Computed values

DFT-r2SCAN predicts that Ca3Ga2Ge4O14 (C2) has a calculated bandgap of 3.95 eV.
DFT-HSE06 predicts that double perovskite Sr2YbIrO6 has a calculated bandgap of 0.82 eV.
DFT-r2SCAN predicts that rhombohedral Pd3In2Se2 (R-3m) has an EFG tensor eigenvalue Vzz for Se of 1.17 ×10²¹ V/m² and a Se quadrupolar asymmetry parameter ηQ of 0.00.
DFT-r2SCAN gives hexagonal Sr2RhAl3 (P63/mmc) a plasma frequency ωp of 3.49 eV, a r.m.s. Fermi speed of 4.49 ×10⁵ m/s, a ρλ of 18.9 ×10⁻¹⁶ Ω m², a plasma frequency along the direction where it is lowest of 2.80 eV, a largest intraband plasma frequency of 3.80 eV and a product of bulk resistivity and mean free path (ρ0λ) along the optimal axis of 15.9 ×10⁻¹⁶ Ω m².
r²SCAN+rVV10 predicts that trigonal Na2Ru(OH)6 (P-3) has a calculated bandgap of 0.62 eV.
DFT-r2SCAN gives Pd12PtSb3 (P4/mmm) a 5p-projected electron count per Sb site in the occupied bands of 3.0 and a Sb 5p-band center vs. EF (occupied states) of -4.89 eV.
r²SCAN+rVV10 gives tetragonal NpOI (P4/nmm) an EFG tensor eigenvalue Vzz for O of 0.48 ×10²¹ V/m², an O quadrupolar asymmetry parameter ηQ of 0.98, a magnitude of the O quadrupole coupling constant of 0.297 MHz, a highest NQR transition frequency for O of 0.079 MHz, an EFG tensor eigenvalue Vzz for I of -3.75 ×10²¹ V/m² and an I quadrupolar asymmetry parameter ηQ of 0.27.
r²SCAN+U gives monoclinic CoP4O12 (C2/c) a net magnetization of 0.00 μB per atom.
DFT-r2SCAN predicts that Sr4RhAg2 (C2/m) has a C11 of 44.4 GPa, a C12 of 25.3 GPa, a C13 of 16.0 GPa, a C22 of 46.5 GPa, a C23 of 22.4 GPa and a C33 of 32.4 GPa.
r²SCAN+rVV10 gives tetragonal Tl2GaAlS4 (I-4) a hole eff. mass (ab plane) of 0.63 m0 and a hole effective mass along c of 0.61 m0.
DFT-r2SCAN gives cubic Ba2Sr6RhIr (Fm-3m) a magnetization of 0.062 T and a P(EF) of -50 %.
DFT-r2SCAN predicts that orthorhombic Y3MgIn2 (Cmmm) has a mean Bader effective charge QB of Y of 1.32 e, a mean Bader effective charge QB of Mg of 0.00 e and a mean Bader effective charge QB of In of -1.98 e.